Computed values

compound & case & functional & remark & result \\
\hline
P2O5-SiO2 glass with an atomic ratio Si:P of 8:1 (model composition Si$_{32}$P$_{4}$O$_{74}$) & reaction Si-O + HCl → Si-Cl + H-O of one molecule with one Si-O bond, one representative site, d(Si–O) = 1.63 Å, ∠Si–O–Si = 156°, attacked Si bound to 4 O, leaving O to 2 Si & rev-vdW-DF2 on r2SCAN+rVV10 geometries & the same calculation in r2SCAN+rVV10 missed its lab check on reaction energies; the glass is a bond-switching model & reaction energy (from the free gas and the empty glass, negative if favourable) 0.89 eV \\
Al(CH3)3Cl* + RhCl2* → Al(CH3)2Cl* + Rh(CH3)Cl2* step on the (110) surface of RhAl with mixed Al/Rh termination & - & r2SCAN+rVV10//rev-vdW-DF2 & this method puts whole depositions too far uphill; a pose with a barely broken bond is lower & reaction energy (each species adsorbed separately) -0.36 eV \\
the reaction CH2CN* → CHCN* + H* on Ni(111) & - & r2SCAN+rVV10//rev-vdW-DF2 & not checked against measurements & reaction energy (each species adsorbed separately) 0.16 eV \\
elementary step SiHCl$_{3}$* + * → SiCl$_{3}$* + H* on Mo(110) & - & RPBE//rev-vdW-DF2 & not checked against measurements & reaction energy (each species adsorbed separately) -2.18 eV \\
SiH$_{2}$N(C(CH$_{3}$)(NCH$_{3}$))(CH$_{3}$)* → Me-amd* + SiH$_{2}$* on the Si-terminated CoSi$_{2}$(111) surface & Me-amd: N,N'-dimethylacetamidinate & rev-vdW-DF2 & not checked against measurements & reaction energy (each species adsorbed separately) 0.28 eV \\
the reaction Al(CH3CH(CH2)CH3)2* + TiCl4* → Al(CH3CH(CH2)CH3)2Cl* + TiCl3* on Al-terminated Al3Ti(110) & - & r2SCAN+rVV10//rev-vdW-DF2 & this method puts whole depositions too far uphill; may include the slab's own magnetism & reaction energy (each species adsorbed separately) 0.17 eV \\
reaction RhCp(CO)2* + O* → RhCp(CO)* + CO2* on Rh(111) & - & rev-vdW-DF2 & this method puts whole depositions too far uphill & reaction energy (each species adsorbed separately) 0.34 eV \\
La$_{2}$O$_{3}$ (amorphous) & reaction La-O + HF → La-F + H-O of one molecule with one La-O bond, attack at La 6-fold coordinated by O, leaving O 3-fold coordinated by La at 105° and 106° to the reacting bond, one 2.39 Å bond chosen for low TS and product energies & rev-vdW-DF2 on r2SCAN+rVV10 geometries & the same calculation in r2SCAN+rVV10 missed its lab check on reaction energies; a learned potential made the glass; other bonds change too; the search is unsure in glasses with a metal; the molecule falls apart with no barrier; the attacked bond doesn't fully break & reaction energy (from the free gas and the empty glass, negative if favourable) -2.91 eV \\
loss of one H atom from adsorbed CH$_{3}$NCH$_{2}$ to the Hf/N-terminated HfN(100) surface, leaving CH$_{3}$NCH* and H* & - & optB88-vdW//rev-vdW-DF2 & not checked against measurements; the program warned about an electronic state & reaction energy (each species adsorbed separately) 0.09 eV \\
the reaction CH2* → CH* + H* on Si-terminated C54-TiSi2(111) & - & RPBE//rev-vdW-DF2 & not checked against measurements & reaction energy (each species adsorbed separately) 0.08 eV \\
surface reaction Al(N(CH$_{3}$)$_{2}$)(Cp)(ads) → Al(Cp)(ads) + N(CH$_{3}$)$_{2}$(ads) on IrAl(110) with Al/Ir termination & - & r2SCAN+rVV10//rev-vdW-DF2 & this method puts whole depositions too far uphill & reaction energy (each species adsorbed separately) 0.54 eV \\
amorphous Si3N4 with 4.3 NH2 and 4.3 NH per nm² & reaction [C2H3O2]* + HfCp2Cl2 → Cl* + [C2H3O2]Hf(C5H5)2Cl (HfCp2Cl2 = dichlorobis(cyclopentadienyl)hafnium) at a full inhibitor layer of acetic acid (bound by AcOH + NH2* → C2H3O2* + NH3; 4.3 per nm²), 1.16 nm² cell & rev-vdW-DF2//r2SCAN+rVV10 & not checked against measurements; its edge-sharing tetrahedra may be unusually reactive; one patch of a glass that a learned potential made; the slab has a lower form & reaction energy (from the separated reactants to the separated products) 1.34 eV \\
reaction Ru(cyclo[C(CHCH3)CHCHCHCH])(EtCp)* → Ru(EtCp)* + cyclo[C(CHCH3)CHCHCHCH]* on Al-terminated RuAl(100) & - & r2SCAN+rVV10//rev-vdW-DF2 & this method puts whole depositions too far uphill; a bond is so stretched that an adsorbate may be little more than its pieces & reaction energy (each species adsorbed separately) -1.10 eV \\
amorphous SiO$_{2}$ surface bearing 4.1 OH groups per nm² & reaction O-H* + Hf(NMe2)4 → O-Hf(NMe2)3* + HNMe2 (Hf(NMe2)4 = tetrakis(dimethylamido)hafnium) at a full inhibitor layer of 1,2,4-triazole (bound by triazole + OH* → C2H2N3* + H2O; 3.4 per nm²), simulation cell cross-section 1.45 nm² & r2SCAN+rVV10 & not checked against measurements; one patch of a glass that a learned potential made; other bonds change too; the slab has a lower form & reaction energy (from the separated reactants to the adsorbed products) -2.02 eV; reaction energy (from the separated reactants to the separated products) -1.55 eV \\
reaction Ru(CH2CHCHCH2)(PhEt)* → Ru(CH2CHCCH2)(PhEt)* + H* on Ru(10-15) & PhEt: ethylbenzene & rev-vdW-DF2 & this method puts whole depositions too far uphill & reaction energy (each species adsorbed separately) -1.45 eV \\
bare (111) face of copper & reaction SiMe(NMe2)3 → SiMe(NMe2)2* + NMe2* (SiMe(NMe2)3 = tris(dimethylamino)(methyl)silane), simulation cell cross-section 0.88 nm² & r2SCAN+rVV10 & not checked against measurements & reaction energy (from the separated reactants to the adsorbed products, with the surface annealed) -0.68 eV \\
disordered RuO$_{2}$ on Ru(0001) with an OH density of 3.8 nm⁻² (ruthenium native-oxide model) & reaction [C2H3O2]* + Ru(tmm)(CO)3 → [C2H3O2]Ru(tmm)(CO)2* + CO (Ru(tmm)(CO)3 = tricarbonyl(trimethylenemethane)ruthenium) at a full inhibitor layer of acetic acid (bound by AcOH + OH* → C2H3O2* + H2O; 3.8 per nm²), simulation cell cross-section 1.57 nm² & r2SCAN+rVV10 & not checked against measurements; one patch of a glass that a learned potential made & reaction energy (from the separated reactants to the adsorbed products) -0.53 eV; reaction energy (from the separated reactants to the separated products) 0.83 eV \\
clean Si(001)-2×1 with +3.0% in-plane biaxial strain & reaction Ge2H6(g) → GeH3* + GeH3* (dissociative adsorption; the two halves go to facing atoms of two dimer rows) at whichever two nearby dimer atoms give the lowest path (bare Si and bare Si), periodic surface cell, 2.51 nm² & RPBE//r2SCAN+rVV10 & not checked against measurements; the path was followed in a higher electronic state & reaction energy (from the separated reactants to the product) -1.55 eV \\
the reaction CH3N(C)CH* → CH3NC* + CH* on W(110) & - & r2SCAN+rVV10//rev-vdW-DF2 & not checked against measurements & reaction energy (each species adsorbed separately) -1.72 eV \\
SiH$_{2}$I(ads) → SiH$_{2}$(ads) + I(ads) on Si-terminated tetragonal WSi$_{2}$(112) & - & r2SCAN+rVV10//rev-vdW-DF2 & not checked against measurements & reaction energy (each species adsorbed separately) -0.67 eV \\
amorphous HfO$_{2}$ surface bearing 6.7 OH groups per nm² & reaction [C4H9S]* + MoCl5 → Cl* + [C4H9S]MoCl4 at a full inhibitor layer of butanethiol (bound by BuSH + OH* → C4H9S* + H2O; 3.3 per nm²), simulation cell cross-section 1.19 nm² & rev-vdW-DF2//r2SCAN+rVV10 & not checked against measurements; in the adsorbed product the ligand only bridges to the surface; one patch of a glass that a learned potential made & reaction energy (from the separated reactants to the adsorbed products) -1.55 eV \\
the reaction SiH3I* → SiH3* + I* on Si-terminated MnP-type RhSi(011) (axes b < a < c) & - & RPBE//rev-vdW-DF2 & not checked against measurements; a pose with a barely broken bond is lower & reaction energy (each species adsorbed separately) -0.79 eV \\
bare (100) face of TiN & reaction HfCl4 → HfCl3* + Cl* at a full inhibitor layer of aniline (bound by aniline → C6H6N* + ½ H2; 4.5 per nm²), less one molecule per cell,, simulation cell cross-section 1.78 nm² & rev-vdW-DF2//r2SCAN+rVV10 & not checked against measurements & reaction energy (from the separated reactants to the adsorbed products) -2.36 eV \\
Si$_{0.5}$Ge$_{0.5}$(001)-2×1 with H surface coverage, in-plane lattice constant fixed to that of Si (ε = −2.0%) & reaction SiH2(g) + H* → SiH3* (insertion in a surface bond) at a surface Si atom, periodic surface cell, 2.36 nm² & RPBE//r2SCAN+rVV10 & not checked against measurements; a structure isn't fully relaxed; one random arrangement of the alloy & reaction energy (from the separated reactants to the product) -2.47 eV \\